Computed values

Compound & Symmetry & Functional & Result \\
\hline
Ag2MgGeTe4 & I-4 & perturbation theory (r2SCAN) & electronic permittivity, as AMSET was given it 9.9 \\
Co₆Fe & C2/m & r2SCAN+DMFT at 600 K with a fixed double counting & daylight transmittance of a metal's 10 nm film by DMFT 21 %; paramagnet's gap in DMFT's optics 0.0 eV; weight of the conductivity under 0.5 eV by DMFT, as a share of the bands' 66 %; absorption coefficient at 5000 nm by DMFT 44.5 per μm; reflectance at 5000 nm by DMFT 90 %; solar absorptance of a flat surface by DMFT 27.9 % \\